MnFeCo6 (space group Pmm2) (1 + 1 superlattice) was studied in PET-OMat-S (machine-learned potential), where its arithmetic mean of the Voigt and Reuss shear moduli equals 96.87 GPa and its Hill-averaged Young's modulus equals 204.6 GPa.